Computed values

InCrTe2 (P-3m1); r²SCAN+rVV10; centre of gravity of the occupied Te 5s states with respect to the Fermi energy: -11.63 eV; 5p-projected electron count per Te site in the occupied bands: 4.4; centre of gravity of the occupied Te 5p states with respect to the Fermi energy: -3.23 eV
RbCuScSe3 (Cmcm); r²SCAN+rVV10; centre of gravity of the occupied Se 4p states with respect to the Fermi energy: -2.19 eV
AuSi2As4 (I-42m); r²SCAN; centre of gravity of the occupied As 4p states with respect to the Fermi energy: -3.83 eV
Y5SbSe4 (Immm); r²SCAN+rVV10; centre of gravity of the occupied Se 4p states with respect to the Fermi energy: -5.22 eV
monoclinic La₂Ni₂Ge₂C (#12); r²SCAN; centre of gravity of the occupied Ge 4s states with respect to the Fermi energy: -8.78 eV; 4p-projected electron count per Ge site in the occupied bands: 2.9; centre of gravity of the occupied Ge 4p states with respect to the Fermi energy: -2.77 eV; 2p-projected electron count per C site in the occupied bands: 3.2; centre of gravity of the occupied C 2p states with respect to the Fermi energy: -3.70 eV
monoclinic HfTeS (#12); r²SCAN+rVV10; centre of gravity of the occupied S 3p states with respect to the Fermi energy: -3.76 eV
monoclinic Nb₂NiSe₄S₂ (#12); r²SCAN+rVV10; centre of gravity of the occupied S 3p states with respect to the Fermi energy: -3.69 eV
monoclinic Y₄GaAsS₂ (#10); r²SCAN; centre of gravity of the occupied As 4s states with respect to the Fermi energy: -11.01 eV; 4p-projected electron count per As site in the occupied bands: 3.9; centre of gravity of the occupied As 4p states with respect to the Fermi energy: -2.89 eV; 3p-projected electron count per S site in the occupied bands: 4.7; centre of gravity of the occupied S 3p states with respect to the Fermi energy: -4.81 eV
triclinic Au₂UI₈ (#2); r²SCAN+rVV10; centre of gravity of the occupied I 5p states with respect to the Fermi energy: -2.15 eV
triclinic LaMo₆Se₄S₄ (#1); r²SCAN; centre of gravity of the occupied Se 4p states with respect to the Fermi energy: -3.56 eV; 3p-projected electron count per S site in the occupied bands: 4.5; centre of gravity of the occupied S 3p states with respect to the Fermi energy: -3.82 eV
monoclinic Th₄Sb₂AsP (#10); r²SCAN+rVV10; centre of gravity of the occupied Sb 5p states with respect to the Fermi energy: -2.69 eV; 4s-projected electron count per As site in the occupied bands: 1.4; centre of gravity of the occupied As 4s states with respect to the Fermi energy: -11.19 eV; 4p-projected electron count per As site in the occupied bands: 3.6; centre of gravity of the occupied As 4p states with respect to the Fermi energy: -3.35 eV; 3p-projected electron count per P site in the occupied bands: 3.6
tetragonal Sn₃GeTe₄ (#123); r²SCAN+rVV10; centre of gravity of the occupied Ge 4p states with respect to the Fermi energy: -3.95 eV; 5s-projected electron count per Te site in the occupied bands: 1.8; centre of gravity of the occupied Te 5s states with respect to the Fermi energy: -11.86 eV; 5p-projected electron count per Te site in the occupied bands: 4.3; centre of gravity of the occupied Te 5p states with respect to the Fermi energy: -3.40 eV
monoclinic Y₆Ge₂PTe₃ (#12); r²SCAN+rVV10; centre of gravity of the occupied P 3p states with respect to the Fermi energy: -3.19 eV; 5s-projected electron count per Te site in the occupied bands: 1.6; centre of gravity of the occupied Te 5s states with respect to the Fermi energy: -12.20 eV; 5p-projected electron count per Te site in the occupied bands: 4.6; centre of gravity of the occupied Te 5p states with respect to the Fermi energy: -3.84 eV
rhombohedral Y₂AsP (#166); r²SCAN; centre of gravity of the occupied P 3p states with respect to the Fermi energy: -2.33 eV
NaCuTeSe3 (P21/m); r²SCAN+rVV10; centre of gravity of the occupied Se 4p states with respect to the Fermi energy: -3.41 eV
rhombohedral La₈Sb₃Te₄S (#166); r²SCAN+rVV10; centre of gravity of the occupied Sb 5p states with respect to the Fermi energy: -2.47 eV; 5s-projected electron count per Te site in the occupied bands: 1.6; centre of gravity of the occupied Te 5s states with respect to the Fermi energy: -12.05 eV; 5p-projected electron count per Te site in the occupied bands: 4.4; centre of gravity of the occupied Te 5p states with respect to the Fermi energy: -3.80 eV; 3p-projected electron count per S site in the occupied bands: 4.6
orthorhombic InBi₃ (#21); r²SCAN+rVV10; centre of gravity of the occupied Bi 6p states with respect to the Fermi energy: -2.71 eV
orthorhombic CuTaVS₄ (#74); r²SCAN; centre of gravity of the occupied S 3p states with respect to the Fermi energy: -4.15 eV
rhombohedral Ta₄MoSe₉S (#160); r²SCAN+rVV10; centre of gravity of the occupied S 3p states with respect to the Fermi energy: -3.59 eV
tetragonal La₂Co₃PtAs₄ (#115); r²SCAN; centre of gravity of the occupied Pt 5d states with respect to the Fermi energy: -3.74 eV; 4s-projected electron count per As site in the occupied bands: 1.5; centre of gravity of the occupied As 4s states with respect to the Fermi energy: -11.73 eV; 4p-projected electron count per As site in the occupied bands: 3.6; centre of gravity of the occupied As 4p states with respect to the Fermi energy: -4.11 eV
hexagonal Sc₄C₂BiAs (#187); r²SCAN; centre of gravity of the occupied Bi 6p states with respect to the Fermi energy: -3.07 eV; 4s-projected electron count per As site in the occupied bands: 1.6; centre of gravity of the occupied As 4s states with respect to the Fermi energy: -10.63 eV; 4p-projected electron count per As site in the occupied bands: 3.9; centre of gravity of the occupied As 4p states with respect to the Fermi energy: -2.58 eV
rhombohedral Ag₄Ge₂Te₅ (#166); r²SCAN+rVV10; centre of gravity of the occupied Te 5s states with respect to the Fermi energy: -11.37 eV; 5p-projected electron count per Te site in the occupied bands: 4.4; centre of gravity of the occupied Te 5p states with respect to the Fermi energy: -2.79 eV
monoclinic Na₃CeV₂Se₆ (#12); r²SCAN; centre of gravity of the occupied Se 4p states with respect to the Fermi energy: -2.64 eV
monoclinic Cu₅PuBr₁₂ (#12); r²SCAN+U+rVV10; centre of gravity of the occupied Br 4p states with respect to the Fermi energy: -2.93 eV